First-principles data

| compound | space group | functional | result |
|---|---|---|---|
| CaTi2O2(PO4)2 | Fdd2 | DFT-r2SCAN | Ps 13.7 μC cm⁻²; ferroelectric switching barrier (upper bound) 4.3 meV/atom; upper bound to the double-well depth of the polar distortion 4.3 meV/atom; upper limit of the intrinsic coercive field 6.9 MV/cm; E_nonpolar − E_polar 4.3 meV/atom |
| Na6MnTe4 | P63mc | r2SCAN+rVV10 | Ps 2.9 μC cm⁻²; ferroelectric switching barrier (upper bound) 37.3 meV/atom; upper bound to the double-well depth of the polar distortion 37.3 meV/atom; E_nonpolar − E_polar 37.3 meV/atom |
| Ba3SnS4 | Pmm2 | r2SCAN+rVV10 | Ps 19.1 μC cm⁻²; ferroelectric switching barrier (upper bound) 32.8 meV/atom; upper bound to the double-well depth of the polar distortion 32.8 meV/atom; upper limit of the intrinsic coercive field 15.0 MV/cm; E_nonpolar − E_polar 32.8 meV/atom |
| CaAlPO | Pmc21, No. 26 | DFT-r2SCAN | Ps 45.5 μC cm⁻²; ferroelectric switching barrier (upper bound) 172 meV/atom; upper bound to the double-well depth of the polar distortion 172 meV/atom; upper limit of the intrinsic coercive field 53.5 MV/cm; E_nonpolar − E_polar 172 meV/atom |
| NiMnO2(OH) | Cmc21, No. 36 | r2SCAN+U | Ps 23.6 μC cm⁻²; ferroelectric switching barrier (upper bound) 13.5 meV/atom |
| wurtzite BeO | - | DFT-r2SCAN | Ps 124 μC cm⁻²; ferroelectric switching barrier (upper bound) 156 meV/atom; upper bound to the double-well depth of the polar distortion 132 meV/atom; upper limit of the intrinsic coercive field 81.9 MV/cm; E_nonpolar − E_polar 132 meV/atom |
| Ca2LaNbO6 | R3 | DFT-r2SCAN | Ps 68.3 μC cm⁻²; ferroelectric switching barrier (upper bound) 47.2 meV/atom; upper bound to the double-well depth of the polar distortion 30.1 meV/atom; upper limit of the intrinsic coercive field 27.1 MV/cm; E_nonpolar − E_polar 30.1 meV/atom |
| C-type FeP3O9 | - | r2SCAN+U | Ps 0.3 μC cm⁻²; ferroelectric switching barrier (upper bound) 3.0 meV/atom; upper bound to the double-well depth of the polar distortion 3.0 meV/atom; E_nonpolar − E_polar 3.0 meV/atom |
| La2CuAlS5 | Cmc21 | DFT-r2SCAN | Ps 16.8 μC cm⁻²; ferroelectric switching barrier (upper bound) 50.8 meV/atom; upper bound to the double-well depth of the polar distortion 50.8 meV/atom; upper limit of the intrinsic coercive field 32.9 MV/cm; E_nonpolar − E_polar 50.8 meV/atom |
| CaLaAgF6 | P3 | DFT-r2SCAN | Ps 5.0 μC cm⁻²; ferroelectric switching barrier (upper bound) 0.2 meV/atom; upper bound to the double-well depth of the polar distortion 0.2 meV/atom; E_nonpolar − E_polar 0.2 meV/atom |
| Mg3ZnO4 | Cm, No. 8 | DFT-r2SCAN | Ps 76.9 μC cm⁻²; ferroelectric switching barrier (upper bound) 152 meV/atom; upper bound to the double-well depth of the polar distortion -60.4 meV/atom; upper limit of the intrinsic coercive field 72.4 MV/cm; E_nonpolar − E_polar -58.5 meV/atom |
| YAlO3 | Pmc21, No. 26 | DFT-r2SCAN | Ps 73.8 μC cm⁻²; ferroelectric switching barrier (upper bound) 18.6 meV/atom; upper bound to the double-well depth of the polar distortion -6.6 meV/atom; upper limit of the intrinsic coercive field 10.3 MV/cm; E_nonpolar − E_polar -6.6 meV/atom |